First-principles data

Within r²SCAN, sigma-5 (210)[001] symmetric tilt grain boundary in fcc Cu with Sc impurity (Γ = 1/0.86 atoms/nm²) (remark: not checked against measurements) is found to have a free-surface segregation energy from a substitutional site in bulk Cu (negative if bound) (solute left where the cleavage finds it) of -0.59 eV.